Within DFT (r2SCAN), Sc2GeSnO7 (Cm, no. 8) (remark: doubtful) is found to have a hole effective mass mh* harmonically averaged over directions of 2.303 m_e.
Al2Se3 (R3) (+2.25% biaxial strain in the (0001) plane, other dimensions held) was studied in DFT (r2SCAN), where its hole effective mass mh* harmonically averaged over directions equals 1.465 m_e, its elastic strain energy equals 8.092 meV per atom and its average in-plane stress (tensile positive) equals 2.208 GPa.
Within DFT (PBE), defect chalcopyrite mercury indium selenide (biaxially strained by +1.5% in the (001) plane) is found to have a hole effective mass mh* harmonically averaged over directions of 0.227 m_e, an elastic strain energy of 1.249 meV per atom and an average in-plane stress (tensile positive) of 0.445 GPa.
Within DFT (PBE), Sr2HfTiO6 (Amm2, no. 38) (biaxially strained by -2.4% in the (001) plane) (remark: doubtful) is found to have a hole effective mass mh* harmonically averaged over directions of 1.453 m_e.